Simulation summary

When GaAg7Pt10B2 (Cm, no. 8) is calculated with r2SCAN, the bulk modulus K is 166 GPa.